Computed values

Compound & System & Method & Chlorine-aluminum distance in the transition-state geometry, for the bond that forms [Å] & Silicon-fluorine distance in the transition-state geometry, for the bond that forms [Å] & Interatomic Si-Cl distance in the activated complex (bond cleaved by the reaction) [Å] & Lower bound for the TS imaginary mode (magnitude) [cm-1] \\
\hline
fluorinated α-Al2O3(0001), with 15.3 F per nm² & ligand transfer F* + SiCl4 → Cl* + SiFCl3, which hands Cl to a top Al atom (originally bonded to 3 O and 3 F; already with 2 Cl in place of as many F), 1.37 nm² cell & r2SCAN+rVV10 & 2.20 & 1.94 & 2.44 & 99 \\